Simulation summary

| crystal | space group | system | functional | remark | result |
|---|---|---|---|---|---|
| XeF2/hydroxylated m-HfO2(-111), OH density 2.3 nm⁻² terminal and 2.3 nm⁻² bridging | - | non-dissociative adsorption, θ = 0.76 nm⁻² | ωB97M-V//r2SCAN+rVV10 | not checked against measurements; at best metastable, as a reacted form is lower in r2SCAN+rVV10 | E_slab+ads − E_slab − E_ads,free -1.11 eV |
| wurtzite AlN | P6_3mc, no. 186 | complex formed by Be replacing Al and a missing Al atom, spin magnetic moments of 2 and 1 μB in charge states +2 and +1, respectively | DD-r2SCAN | the same atoms are lower as another defect; such values missed their lab check | FWHM at 0 K of the luminescence from electron capture by a centre of charge +2 0.54 eV |
| InGaZnO4 (amorphous, quench rate = 3 K/ps) | - | O atom (bonded to 1 In, 1 Ga and 1 Zn; to 2 In, 1 Ga and 1 Zn without the defect; 2.02 Å from the defect) at an O vacancy (charge +2; the missing O was bonded to 2 In, 1 Ga and 1 Zn; nearest metals In at 2.0 Å, Zn at 2.1 Å, Ga at 2.3 Å, In at 2.8 Å and In at 2.8 Å) | HSE06 on r2SCAN geometries | such values missed their lab check; a learned potential made the glass; includes a lasting rearrangement of the glass | ¹⁷O quadrupolar coupling constant C_Q -2.60 MHz |
| gaseous BaS | - | name: barium monosulfide | ωB97M-V//ωB97X-D3(BJ) | - | Ba 6s contribution to the orbital occupied by the extra electron at the optimized anion geometry 67 %; added-electron orbital character not attributable to occupied free-atom shells (geometry-optimized anion) 28 %; √⟨r²⟩ of the excess-electron orbital at the anion's equilibrium structure 3.6 Å |
| BCl2(NCO) → BCl(NCO) + Cl (gas phase) | - | - | B2GP-PLYP-D3(BJ)//ωB97X-D3(BJ) | not checked against measurements | D_0 5.01 eV |
| clean Ru(0001) | - | reaction MoCl5 → MoCl4* + Cl*, 1.01 nm² surface unit cell, gas-phase pressure of 10 Pa | transition-state theory on r2SCAN+rVV10 | this method missed its lab check on sticking probabilities | log10(net TOF / s⁻¹) at 150 °C, without competing reactions 4.2; log10(net TOF / s⁻¹) at 250 °C, without competing reactions 4.1; log10(net TOF / s⁻¹) at 350 °C, without competing reactions 4.1; log10(net TOF / s⁻¹) at 450 °C, without competing reactions 4.1 |
| cubic BAs | - | W replacing B, q = -1, W relaxed into a vacancy–W_i-like complex, phonon–electron scattering omitted, n_def = 1 × 10^20 cm^-3 | HSE06 (partly with r2SCAN force constants) + T-matrix and Boltzmann transport | the same calculation in r2SCAN missed its lab check on dopants that give free carriers; rough, as its electronic state depends on the k-points; rough, as it relaxed to another structure than r2SCAN's; that move may be an artifact of one k-point | suppression of the phonon thermal conductivity at 300 K 96 %; additional thermal resistivity at 300 K 13 m K/kW |
| Ir(111)-(2×2)-O (θ = 1/4, fcc sites) | - | surface Ir atom (bonded to 9 Ir, and to Si of the adsorbate; 1.2 Å below the adsorbate-free surface's top heavy atom) beside reacted SiH2I2 (split into HISi (on Ir and O), OH (with O from the slab, with no bond to the surface) and I (on Ir)), adsorbed at an areal density of 0.98/nm² | r2SCAN ΔSCF on r2SCAN+rVV10 geometries | its lab check passed, but had no case like this; other products may be lower | Ir 4f7/2 core-level binding energy relative to EF (calibrated against one experimental peak) 60.66 eV; iridium 4f7/2 core-electron binding energy shift (ΔCEBE) from the same level in the substrate -0.15 eV; Ir 4f7/2 CLS in the initial-state approximation, relative to the substrate peak -0.37 eV; final-state component of the Ir 4f7/2 CLS (referenced to the substrate line) 0.22 eV |
| the reaction Mo(NH3)F3* → Mo(NH2)F3* + H* on Mo/N-terminated β-Mo2N(001) | - | - | rev-vdW-DF2 | this method puts whole depositions too far uphill | ΔE_rxn (species adsorbed separately) -1.03 eV |
| Pca2₁ Hf0.25Zr0.75O2 with 6.25% Sc on cation sites, compensated by vacancies on 1.56% of O sites | - | at zero stress, single quasirandom Zr23Hf7Sc2O63 supercell without domain walls, tensor axes: 1 long axis, 3 along P (P = 0 in fluorite) | PBEsol | not checked against measurements | elastic stiffness C44 78 GPa; elastic stiffness C55 79 GPa; elastic stiffness C66 112 GPa |
| cubic Dy2O3 | - | N interstitial | DD-RSH-CAM | a lower state may be missing; the guest may have taken a host atom's site; a further charge may be stable; this method missed its lab check | lowest stable charge state -3 e |
| alpha-quartz SiO2 | P3_221, no. 154 | Sb replacing Si, charge -1, atom: Sb with 4 O at 1.98 to 2.09 Å, part of the defect | HSE06 ΔSCF on r2SCAN geometries | such values missed their lab check, which had only other elements | Sb 3d binding energy minus that of antimony substituting for silicon in charge state +1 -4.95 eV |
| wurtzite GaN | - | Ca replacing Ga, spin magnetic moments of 1 and 0 μB in charge states 0 and -1, respectively | HISS | from an extrapolated curve; such barriers missed their lab check, and real ones can be far lower | Eb,p (classical, CC diagram, q = -1 before capture) 0.01 eV |
| amorphous Al2O3 layer between (001)-oriented TaN electrodes with an additional 4.8 oxygen atoms per square nanometre | - | Al atom (bonded to 5 O at 1.80 to 2.06 Å and 1 N at 1.99 Å; 2.1 Å into the amorphous Al2O3 from the electrode's outer plane) in a stack | r2SCAN | one small model of the interface; the stack has a lower, rebuilt form | net atomic charge of Al from Bader analysis of the ground state 2.59 e; electron gain on the core-hole atom in bands within about 1 eV of the Fermi level 0.02 |
| clean Mo(110) | - | MoOF4 adsorbed on a full inhibitor layer of (dimethylamino)trimethylsilane (bound by SiMe3(NMe2) → SiC5H14N* + ½ H2; 2.0 per nm²), less one molecule per cell,, in-plane cell area 1.54 nm² | r2SCAN+rVV10 | - | closest Mo···Mo contact between the adsorbed molecule and the surface 2.75 Å; shortest distance from the molecule's O to the surface's Mo 2.10 Å; elevation of the precursor's Mo above the highest non-hydrogen atom of the undisturbed layer -2.8 Å; Bader net charge of the adsorbate -2.35 e |
| the reaction SiN(CH3)2* → N(CH3)2* + Si* on Si-terminated Mo3Si(110) | - | - | r2SCAN+rVV10//rev-vdW-DF2 | the same calculation in rev-vdW-DF2 missed its lab check | energy barrier for the surface reaction from the adsorbed initial state 0.24 eV |